Calculated properties

Task: estimate the DFT (PBEsol) result for the neutral indium vacancy (VIn) (11-fold site) in ZrPtIn$_5$ (#123) (28-atom host supercell).
Answer: density of states within about 0.4 eV of the Fermi level 0.429 states/eV per atom

Task: estimate the DFT (PBEsol) result for KAuCl₂ (C2/m).
Answer: volume 37.6 Å³ per atom